Within rev-vdW-DF2, the reaction 1/2 [RuF5]2(g) + 5/6 B2H6(g) → Ru(s) + 5/3 BF3(g) + 5/2 H2(g) (remark: this method missed its lab check, putting depositions too far uphill) is found to have an electronic reaction energy of -8.69 eV, a reaction free energy with each gas at 1 bar (200 °C) of -10.64 eV, a reaction free energy with each gas at 1 bar (300 °C) of -10.99 eV and a reaction free energy with each gas at 1 bar (400 °C) of -11.34 eV.
Within r²SCAN+rVV10//rev-vdW-DF2, the reaction Rh(acac)(cod)(g) + 1/18 (CH3)3CNH2(g) → Rh(s) + 25/18 CH3CCH(g) + CH2CO(g) + 3 C2H4(g) + 1/18 HCN(g) + CO(g) (acac: acetylacetonate, cod: 1,5-cyclooctadiene) (remark: this method missed its lab check, putting depositions too far uphill) is found to have an electronic reaction energy of 7.46 eV, a reaction free energy with each gas at 1 bar (200 °C) of 2.29 eV, a reaction free energy with each gas at 1 bar (300 °C) of 1.33 eV and a reaction free energy with each gas at 1 bar (400 °C) of 0.38 eV.
the reaction 3 Mo(C6H6)2(g) + SiH3CH3(g) → Mo3Si(s) + 37/6 C6H6(g) + 5/2 H2(g) was studied in rev-vdW-DF2 (remark: this method missed its lab check, putting depositions too far uphill), where its electronic reaction energy equals -5.12 eV, its reaction free energy with each gas at 1 bar (200 °C) equals -8.39 eV, its reaction free energy with each gas at 1 bar (300 °C) equals -9.03 eV and its reaction free energy with each gas at 1 bar (400 °C) equals -9.67 eV.
the reaction Ti(C6H6)2(g) + Al(CH3)3(g) + 39/2 H2(g) → TiAl(s) + 15 CH4(g) was studied in optB88-vdW//rev-vdW-DF2 (remark: this method missed its lab check, putting depositions too far uphill), where its electronic reaction energy equals -15.17 eV, its reaction free energy with each gas at 1 bar (200 °C) equals -8.86 eV, its reaction free energy with each gas at 1 bar (300 °C) equals -8.17 eV and its reaction free energy with each gas at 1 bar (400 °C) equals -7.42 eV.
the net deposition reaction Ni(PF3)4 (g) + 1⁄3 Si3H8 (g) -> NiSi (s) + 4 PF3 (g) + 4⁄3 H2 (g) was studied in RPBE//rev-vdW-DF2 (remark: this method missed its lab check, putting depositions too far uphill), where its electronic reaction energy equals 0.45 eV, its reaction free energy with each gas at 1 bar (200 °C) equals -2.54 eV, its reaction free energy with each gas at 1 bar (300 °C) equals -3.09 eV and its reaction free energy with each gas at 1 bar (400 °C) equals -3.64 eV.
TaBr5(g) + 5 Al(CH3)3(g) → Ta(s) + 5 Al(CH3)2Br(g) + 5 CH3(g) was studied in RPBE//rev-vdW-DF2 (remark: this method missed its lab check, putting depositions too far uphill), where its electronic reaction energy equals 6.29 eV, its reaction free energy with each gas at 1 bar (200 °C) equals 3.04 eV, its reaction free energy with each gas at 1 bar (300 °C) equals 2.45 eV and its reaction free energy with each gas at 1 bar (400 °C) equals 1.86 eV.
Within r²SCAN+rVV10//rev-vdW-DF2, the reaction Ru(C6H6)(chd)(g) + 6 Al(C2H5)3(g) → RuAl6(s) + 2 C6H6(g) + 17/2 C2H4(g) + 19/2 C2H6(g) + 1/2 H2(g) (chd: 1,3-cyclohexadiene) (remark: this method missed its lab check, putting depositions too far uphill) is found to have an electronic reaction energy of -2.68 eV, a reaction free energy with each gas at 1 bar (200 °C) of -11.07 eV, a reaction free energy with each gas at 1 bar (300 °C) of -12.70 eV and a reaction free energy with each gas at 1 bar (400 °C) of -14.28 eV.
the reaction Ru(EtCp)2(g) + SiH4(g) → RuSi(s) + 2 cyclo[C(CHCH3)CHCHCHCH](g) + 3 H2(g) was studied in r²SCAN+rVV10//rev-vdW-DF2 (remark: this method missed its lab check, putting depositions too far uphill), where its electronic reaction energy equals 1.33 eV, its reaction free energy with each gas at 1 bar (200 °C) equals -1.12 eV, its reaction free energy with each gas at 1 bar (300 °C) equals -1.56 eV and its reaction free energy with each gas at 1 bar (400 °C) equals -2.00 eV.
Within optB88-vdW//rev-vdW-DF2, the reaction [RhCl(CO)2]2(g) + SiHCl3(g) + 2 H2(g) → Rh2Si(s) + 4 CO(g) + 5 HCl(g) (remark: this method missed its lab check, putting depositions too far uphill) is found to have an electronic reaction energy of 3.65 eV, a reaction free energy with each gas at 1 bar (200 °C) of 0.04 eV, a reaction free energy with each gas at 1 bar (300 °C) of -0.66 eV and a reaction free energy with each gas at 1 bar (400 °C) of -1.35 eV.
the reaction Ta(CH3)3Cl2(g) + 3/2 Si2H6(g) → TaSi2(s) + SiCl2(g) + 3 H2(g) + 3 CH4(g) was studied in rev-vdW-DF2 (remark: this method missed its lab check, putting depositions too far uphill), where its electronic reaction energy equals -3.04 eV, its reaction free energy with each gas at 1 bar (200 °C) equals -5.18 eV, its reaction free energy with each gas at 1 bar (300 °C) equals -5.63 eV and its reaction free energy with each gas at 1 bar (400 °C) equals -6.07 eV.
the heterogeneous reaction MoCl4(gas) + 6 SiH2I2(gas) → MoSi2(solid) + SiCl4(gas) + 3 SiI4(gas) + 6 H2(gas) was studied in rev-vdW-DF2 (remark: this method missed its lab check, putting depositions too far uphill), where its electronic reaction energy equals -4.48 eV, its reaction free energy with each gas at 1 bar (200 °C) equals -5.28 eV, its reaction free energy with each gas at 1 bar (300 °C) equals -5.41 eV and its reaction free energy with each gas at 1 bar (400 °C) equals -5.56 eV.
Within optB88-vdW//rev-vdW-DF2, the reaction 4 Al(CH3)3(g) + 1/2 [ScI3]2(g) → Al3Sc(s) + AlI3(g) + 6 C2H6(g) (remark: this method missed its lab check, putting depositions too far uphill) is found to have an electronic reaction energy of -2.74 eV, a reaction free energy with each gas at 1 bar (200 °C) of -2.41 eV, a reaction free energy with each gas at 1 bar (300 °C) of -2.43 eV and a reaction free energy with each gas at 1 bar (400 °C) of -2.43 eV.
the reaction Co(iPr-dad)2(g) + Si2H6(g) → CoSi2(s) + 8/3 CH3CCH(g) + 2 CH3CN(g) + C2H4(g) + 2 HCN(g) + 23/3 H2(g) (iPr-dad: 1,4-diisopropyl-1,4-diazabutadiene) was studied in optB88-vdW//rev-vdW-DF2 (remark: this method missed its lab check, putting depositions too far uphill), where its electronic reaction energy equals 10.60 eV, its reaction free energy with each gas at 1 bar (200 °C) equals -0.47 eV, its reaction free energy with each gas at 1 bar (300 °C) equals -2.40 eV and its reaction free energy with each gas at 1 bar (400 °C) equals -4.35 eV.
the reaction 4 Zn(C2H5)2(g) + MoBr4(g) → Mo(s) + 4 Zn(C2H5)Br(g) + 4 C2H4(g) + 2 H2(g) was studied in r²SCAN+rVV10//rev-vdW-DF2 (remark: this method missed its lab check, putting depositions too far uphill), where its electronic reaction energy equals 0.37 eV, its reaction free energy with each gas at 1 bar (200 °C) equals -3.34 eV, its reaction free energy with each gas at 1 bar (300 °C) equals -4.00 eV and its reaction free energy with each gas at 1 bar (400 °C) equals -4.65 eV.
the reaction Al(CH3CH(CH2)CH3)3(g) + Ir(acac)(CO)2(g) → IrAl(s) + CH3C(O)CHCCH2(g) + 2 CH3C(CH2)CH3(g) + CH3CCH(g) + 3 CO(g) + 4 H2(g) (acac: acetylacetonate) was studied in RPBE//rev-vdW-DF2 (remark: this method missed its lab check, putting depositions too far uphill), where its electronic reaction energy equals 6.37 eV, its reaction free energy with each gas at 1 bar (200 °C) equals -1.18 eV, its reaction free energy with each gas at 1 bar (300 °C) equals -2.49 eV and its reaction free energy with each gas at 1 bar (400 °C) equals -3.81 eV.
the reaction 3 Rh(acac)(CO)2(g) + 4 SiH3N(CH3)2(g) → Rh3Si4(s) + 4 CH3NCH2(g) + 3 CH3CCH(g) + 3 CH2CO(g) + 6 CO(g) + 13/2 H2(g) + 3 H2O(g) (acac: acetylacetonate) was studied in optB88-vdW//rev-vdW-DF2 (remark: this method missed its lab check, putting depositions too far uphill), where its electronic reaction energy equals 14.25 eV, its reaction free energy with each gas at 1 bar (200 °C) equals 0.00 eV, its reaction free energy with each gas at 1 bar (300 °C) equals -2.61 eV and its reaction free energy with each gas at 1 bar (400 °C) equals -5.22 eV.
the reaction 4 RhAl(s) + Rh(acac)3(g) → 2 Al2O3(s) + 5 Rh(s) + 39/4 C(s) + 21/4 CH4(g) (acac: acetylacetonate) was studied in rev-vdW-DF2 (remark: this method missed its lab check, putting depositions too far uphill), where its electronic reaction energy equals -16.10 eV, its reaction free energy with each gas at 1 bar (200 °C) equals -18.18 eV, its reaction free energy with each gas at 1 bar (300 °C) equals -18.53 eV and its reaction free energy with each gas at 1 bar (400 °C) equals -18.85 eV.
Within rev-vdW-DF2, the reaction 5 TaF5(g) + 25/4 N2H4(g) → Ta5N6(s) + 13/4 N2(g) + 25 HF(g) (remark: this method missed its lab check, putting depositions too far uphill) is found to have an electronic reaction energy of 11.26 eV, a reaction free energy with each gas at 1 bar (200 °C) of -0.29 eV, a reaction free energy with each gas at 1 bar (300 °C) of -2.39 eV and a reaction free energy with each gas at 1 bar (400 °C) of -4.53 eV.
the reaction 3 RuSi(s) + Ru(acac)2(CO)2(g) → 3 SiO2(s) + 4 Ru(s) + 17/2 C(s) + 7/2 CH4(g) (acac: acetylacetonate) was studied in RPBE//rev-vdW-DF2 (remark: this method missed its lab check, putting depositions too far uphill), where its electronic reaction energy equals -11.25 eV, its reaction free energy with each gas at 1 bar (200 °C) equals -11.94 eV, its reaction free energy with each gas at 1 bar (300 °C) equals -12.04 eV and its reaction free energy with each gas at 1 bar (400 °C) equals -12.13 eV.
the reaction [RuCl2(CO)3]2(g) + 10 SiH3Cl(g) → Ru2Si3(s) + 7 SiCl2(g) + 6 CO(g) + 15 H2(g) was studied in r²SCAN+rVV10//rev-vdW-DF2 (remark: this method missed its lab check, putting depositions too far uphill), where its electronic reaction energy equals 11.78 eV, its reaction free energy with each gas at 1 bar (200 °C) equals 0.02 eV, its reaction free energy with each gas at 1 bar (300 °C) equals -2.17 eV and its reaction free energy with each gas at 1 bar (400 °C) equals -4.36 eV.
Within rev-vdW-DF2, the reaction 49/6 NiAl(s) + Ni(tmeda)Cl2(g) → 11/6 Ni5Al3(s) + 2/3 AlCl3(s) + 2 AlN(s) + 2 C(s) + 4 CH4(g) (tmeda: tetramethylethylenediamine) (remark: this method missed its lab check, putting depositions too far uphill) is found to have an electronic reaction energy of -8.10 eV, a reaction free energy with each gas at 1 bar (200 °C) of -10.18 eV, a reaction free energy with each gas at 1 bar (300 °C) of -10.52 eV and a reaction free energy with each gas at 1 bar (400 °C) of -10.87 eV.
Within RPBE//rev-vdW-DF2, the reaction Rh(s) + Zn(C2H5)2(g) → RhZn(s) + 3/2 C(s) + 5/2 CH4(g) (remark: this method missed its lab check, putting depositions too far uphill) is found to have an electronic reaction energy of -2.58 eV, a reaction free energy with each gas at 1 bar (200 °C) of -3.32 eV, a reaction free energy with each gas at 1 bar (300 °C) of -3.46 eV and a reaction free energy with each gas at 1 bar (400 °C) of -3.59 eV.
the reaction Rh(acac)(CO)2(g) + 2 Al(CH3)2Cl(g) → RhAl(s) + Al(CH3)Cl2(g) + CH3CCC(CH3)O(g) + C2H2(g) + 3 CO(g) + 4 H2(g) (acac: acetylacetonate) was studied in r²SCAN+rVV10//rev-vdW-DF2 (remark: this method missed its lab check, putting depositions too far uphill), where its electronic reaction energy equals 7.14 eV, its reaction free energy with each gas at 1 bar (200 °C) equals 1.79 eV, its reaction free energy with each gas at 1 bar (300 °C) equals 0.88 eV and its reaction free energy with each gas at 1 bar (400 °C) equals -0.04 eV.
the reaction SiH3Cl(g) → 3/4 Si(s) + 1/4 SiCl4(g) + 3/2 H2(g) was studied in optB88-vdW//rev-vdW-DF2 (remark: not checked against measurements), where its electronic reaction energy equals -0.17 eV, its reaction free energy with each gas at 1 bar (200 °C) equals -0.50 eV, its reaction free energy with each gas at 1 bar (300 °C) equals -0.56 eV and its reaction free energy with each gas at 1 bar (400 °C) equals -0.62 eV.